[Al(H2O)6]3+ + C3H6NO3- = [Al(C3H6NO3)(H2O)4]2+ + 2 H2O (aqueous), ligand, in any protonation state: L-serinate
functional: ωB97M-V/SMD//B3LYP-D4 with no outer waters
remark: this method missed its lab check; the method's mean absolute error on like measurements is 8.1 log units
log10 of the binding constant at 25 °C: 19.5
standard Gibbs energy of reaction at 25 °C: -111.3 kJ/mol